{"formula": "rhombohedral MgSc2HfS6 (magnesium scandium hafnium sulfide)", "sg": "#146", "xc": "r2SCAN", "distance between the nearest hafnium and sulfur atoms [angstrom]": 2.51, "distance between the nearest magnesium and sulfur atoms [angstrom]": 2.54, "distance between the nearest scandium and sulfur atoms [angstrom]": 2.55}